zinc orthosilicate-III by evGW0 from r²SCAN -> lowest direct quasiparticle bandgap at the evGW₀ level 6.20 eV [measured: Zn2SiO4 (willemite, R-3): band gap 5.4 eV]
Th5As4Se (Immm) by r²SCAN -> volume per atom 27.0 A^3/atom
Sr3Ga3Al (Imm2) by r²SCAN+rVV10 -> K0 38 GPa
HfZr3 (No. 194) by isotropic Eliashberg theory in r²SCAN -> isotropic Migdal–Eliashberg critical temperature 0.6 K